Simulation summary

[DFT (r2SCAN)] dolomite-type CaSn(BO₃)₂: formation enthalpy = -2.63 eV per atom